Calculated properties

formula, space group, system, method, remark, result
RbSbSe2, "P-1, triclinic", -, G0W0 from r2SCAN (with r2SCAN's spin-orbit coupling added), -, computed G0W0+SOC direct band gap 2.73 eV; computed minimum direct gap minus fundamental gap from G0W0 with spin-orbit coupling 0.03 eV
PtBa2, "R-3m, rhombohedral", -, r2SCAN+rVV10, -, shear elastic modulus 7 GPa; Young's modulus 17 GPa
Hf2Y2N3, "R-3m, rhombohedral", -, DFT (PBEsol), -, computed band gap 0.00 eV
IrCaO3, "Cmcm, orthorhombic", -, r2SCAN meta-GGA, -, elongation of the equilibrium morphology 1.12; ECS flatness 1.099; weighted surface energy of the Wulff shape 1.38 J/m²; 5 nm particle formation energy -1.767 eV/atom
PrZr6Sb7O24, P1, -, r2SCAN meta-GGA, 4f moments left out, magnetization M 0.00 Bohr magnetons per atom
CuAlSeS, I212121, (011) surface, r2SCAN+rVV10, -, surface energy 0.70 J/m²
La4Sb3O4, I4/mmm, (001) surface, r2SCAN+rVV10, -, WF 4.63 eV
Cu3TbTe3, "Pnnm, orthorhombic", -, HSE06 hybrid DFT, 4f levels left out, computed band gap 0.91 eV